DFT results

r2SCAN meta-GGA predicts that a Te-for-O substitution (TeO) in β-Ga2O3 (3-fold Ga-coordinated O site, mean distance 1.91 Å, total magnetic moment 0 μB for q = +6 and 1 μB for q = +5, metastable configuration for q = +6) (remark: it has rearranged away from the named sites; the same atoms are lower as another defect; one charge is never the lowest (negative U); an unsure charge correction; such energies were too low in their lab check) has a vertical transition energy for radiative electron capture, initial charge state +6 of 0.97 eV.
r2SCAN ΔSCF gives As on Si's site next to B on C's site in 4H-SiC in P63mc (4H polytype, charge 0, on the C site with 4 Si at 1.89 Å and the Si site with 4 C at 1.89 to 1.90 Å, atom: B with 3 Si at 1.92 to 1.93 Å and 1 As at 1.93 Å, part of the defect) (remark: such values missed their lab check, which had only other elements) a ΔE_B(B 1s) relative to B_Si (q = -1) of -2.71 eV, an initial-state term of ΔE_B(B 1s) (reference: B on the Si site, defect charge -1) of -2.47 eV and a final-state contribution to the B 1s core-level shift relative to B on the Si site in charge state -1 of -0.24 eV.
optB88-vdW//rev-vdW-DF2 gives adsorbed Mo(CO)6 on Mo(110) with preadsorbed NH at 4.6 per nm² (surface cell area 1.75 nm²) (remark: the same calculation in rev-vdW-DF2 missed its lab check on clean surfaces) an adsorption energy E_ads (negative = bound) of -4.27 eV and a change in adsorption energy relative to the clean surface (positive = weaker binding) of 0.13 eV.
ωB97M-V//ωB97X-D3(BJ) gives neutral loss of OH on electron ionization of gaseous IrO2(OH)2 (products: IrO2(OH)⁺ + OH + 2 e⁻) (remark: not checked against measurements) a thermochemical threshold at 0 K of 11.96 eV.
DFT-LDA gives a 3-layer stack of MoSi2N4 in AbBcBbA CaAbAaC AcCbCcA stacking (sites lettered from the bottom, anions in capitals) (remark: not checked against measurements) an average electrostatic potential at the atoms of layer 2 relative to those of layer 1 (layers numbered from the bottom) of -125.9 mV and an average electrostatic potential at the atoms of layer 3 relative to those of layer 2 (layers numbered from the bottom) of -4.4 mV.
HSE06 on r2SCAN geometries predicts that an O atom (bonded to 2 In, 1 Ga and 1 Zn; 2.39 Å from the defect) at an O vacancy holding one H (charge +1; as H on metal; the missing O was bonded to 1 In, 1 Ga and 1 Zn; nearest metals Ga at 1.6 Å, In at 2.1 Å, Zn at 2.4 Å, Zn at 3.2 Å and Zn at 3.3 Å) in amorphous InGaZnO_x (In/Ga/Zn molar ratio 1/1/2) (remark: such values missed their lab check; a learned potential made the glass) has a nuclear quadrupole coupling constant C_Q of ¹⁷O of -3.59 MHz.
transition-state theory on optB88-vdW//r2SCAN+rVV10 gives the reaction HfCp(NMe2)3 → Hf(C5H5)(NMe2)2* + NMe2* (HfCp(NMe2)3 = (cyclopentadienyl)tris(dimethylamido)hafnium) at a full inhibitor layer of butanethiol (bound by BuSH → C4H9* + S* + ½ H2; 2.7 per nm²) on pristine W(110) (in-plane cell area 1.48 nm², pressure of the gas 10 Pa) (remark: not checked against measurements; an unconfirmed saddle; the inhibitors move aside, over an unknown barrier; with estimated vibrations) a log10 of the first-order rate constant for reaction of the adsorbed species, in s⁻¹, at 250 °C of -9.9.
r2SCAN meta-GGA gives t-phase ZrO2 (space group P42/nmc) with 6.25 cation% Gd and 6.25 cation% Nb (zero external stress, random alloy modelled by one Zr28Gd2Nb2O64 SQS) (remark: the same calculation in r2SCAN+rVV10 missed its lab check) an ε_r^S (static, mean) of 48.5, a lowest eigenvalue of the clamped static dielectric tensor of 20.1, a middle principal static relative permittivity at fixed strain of 59.5 and a highest principal static relative permittivity at constant strain of 65.9.